Computed values

Calculations on the aqueous cleavage of the Si-O bond of Si(CH(CH3)2)(OH)2-OSiH3 (a cluster model of a low-k film or a silane's monolayer) by HF2⁻ (extra explicit waters: 3, etchant: 1 M, mechanism: associative) with ωB97M-V/C-PCM//B3LYP-D4 (remark: this method missed its lab check; the change with temperature is unreliable) yield a log10 of the Eyring rate constant per bond (s⁻¹) at 80 °C and 1 M etchant of 1.6.
With PBE0-D3(BJ)/SMD//B3LYP-D4, we obtain for the aqueous oxidation of the Ge-H bond of Ge(SiH3)3-H (a cluster model of SiGe) by HO2⁻ (3 further explicit waters, etchant at 1 mol/L, one-step oxidation) (remark: this method missed its lab check; the change with temperature is unreliable; ωB97M-V's barriers for Ge and SiGe are far above those from measured etch rates) a log10 of the Eyring rate constant per bond (s⁻¹) at 80 °C and 1 M etchant of -3.4.
With ωB97M-V/C-PCM//B3LYP-D4, we obtain for HF-induced splitting of SiH3-GeH3 (SiGe model cluster) at its Si–Ge bond under aqueous conditions (extra explicit waters: 3, etchant: 1 M, mechanism: associative) (remark: this method missed its lab check; the change with temperature is unreliable; ωB97M-V's barriers for Ge and SiGe are far above those from measured etch rates) a log10 of the Eyring rate constant per bond (s⁻¹) at 80 °C and 1 M etchant of -2.1.
With r2SCAN-D4/SMD//B3LYP-D4, we obtain for the reaction SiH2(GeH3)-GeH3 + HF + HCl (aq, Si-Ge cleavage, SiGe cluster model) (with 3 extra waters treated explicitly, 1 mol L⁻¹ preassembled etchant, direct pathway involving no adduct) (remark: this method missed its lab check; the change with temperature is unreliable; ωB97M-V's barriers for Ge and SiGe are far above those from measured etch rates) a lg(k/s⁻¹) per bond from Eyring theory at 80 °C and c(preassociated etchant) = 1 mol/L of -5.8.